Calculations on Cl_Zr in free-standing monolayer β-ZrNCl with rev-vdW-DF2 (remark: the same atoms are lower as another defect; such values missed their lab check) yield a transition level above valence band (-1/-2) of 2.20 eV, a transition level below conduction band (-1/-2) of -0.29 eV and a transition level relative to the vacuum level (-1/-2) of -4.68 eV. Calculations on the reaction O(surface) + F2(g) → 2 F(surface) + 1/2 O2(g) on initially bare (100) surface of MgO after replacing 11.4 O per nm² with 2 F each (1.41 nm² supercell) with rev-vdW-DF2//r2SCAN+rVV10 (remark: not checked against measurements; a rebuilt layer, which a real surface needn't reach; the slab may be too thin) yield a mean reaction energy (from zero up to this coverage) of -5.03 eV. With transition-state theory on r2SCAN+rVV10 (no better than guessing on published processes), we obtain for the initial uptake of bis(ethylcyclopentadienyl)ruthenium after the inhibitor methanethiol (100 Pa; a full layer wherever it stays) on bare Cu(111) surface versus a methylated amorphous SiO₂ surface used to model SiOCH, with 2.8 Si-CH₃ and 1.4 OH per nm² (under 10 Pa of precursor) (remark: this method missed its lab check on sticking probabilities; first steps on ideal surfaces, not a film's selectivity; one patch of a glass that a learned potential made; the limits are for a further step that takes 1 s or no time; the slab may have a lower form; this approach missed its lab check on selectivity) a lower limit of log10 of the uptake rate on Cu(111) over that on SiOCH (150 °C) of -2.5 and a upper limit of log10 of the uptake rate on Cu(111) over that on SiOCH (150 °C) of 1.4. With scalar-relativistic CCSD(T), we obtain for an isolated pair of neutral In and Ba atoms (lowest electronic state found, relative to the separate atoms) (remark: not checked against measurements) an interaction energy (2.8 Å apart) of 0.099 eV. Calculations on the reaction N-H* + Hf(NMe2)4 → N-Hf(NMe2)3* + HNMe2 (Hf(NMe2)4 = tetrakis(dimethylamido)hafnium) at a full inhibitor layer of butanoic acid (bound by nPrCOOH + NH2* → C4H7O2* + NH3; 4.3 per nm²) on amorphous Si3N4 with 4.3 NH2 and 4.3 NH per nm² (1.16 nm² cell) with r2SCAN+rVV10 (remark: not checked against measurements; from a constrained structure, not a true saddle; its edge-sharing tetrahedra may be unusually reactive; one patch of a glass that a learned potential made; the slab has a lower form) yield a transition-state energy (relative to the separated reactants) of 4.07 eV, an activation barrier (from the adsorbed state) of 4.81 eV and a shift of the transition-state energy by the inhibitor (inhibited less uninhibited surface, each at its best site) of 4.98 eV. With rev-vdW-DF2, we obtain for the dissociation of Al(Me-amd)Cl₂* to Al(Me-amd)Cl* and Cl* on Al/Sc-terminated Al₃Sc(111) (Me-amd: N,N'-dimethylacetamidinate) (remark: an earlier saddle may be higher) a Al-Cl distance in the transition state (breaking bond) of 3.21 Å, a magnitude of the transition state's imaginary frequency (rigid slab) of 27 cm-1 and a net Bader charge on the adsorbate in the transition state of -0.81 e. With HSE06 ΔSCF on r2SCAN geometries, we obtain for a vacancy of Ti next to interstitial H in rutile TiO2 (P42/mnm) (charge -3, atom: O with 1 H at 0.98 Å and 2 Ti at 1.97 to 2.01 Å, 1.0 Å from the defect) (remark: such values missed their lab check) a core-level O 1s binding-energy shift (relative to the perfect crystal) of 1.06 eV. With transition-state theory on ωB97M(2)//PBE0-D3(BJ), we obtain for the gas-phase reaction Rh(dmap)3 + NH3 → Rh(NH2)(dmap)2 + Hdmap (dmap: 1-dimethylamino-2-propoxo) (remark: not checked against measurements; the saddle lies below the separated products; the reactants first form a complex; the barrier from the reactants' complex may be much higher) a log10 of the rate per molecule in s⁻¹ under 100 Pa of the co-reactant (200 °C) of 2.6, a log10 of the rate per molecule in s⁻¹ under 100 Pa of the co-reactant (300 °C) of 2.6 and a log10 of the rate per molecule in s⁻¹ under 100 Pa of the co-reactant (400 °C) of 2.6.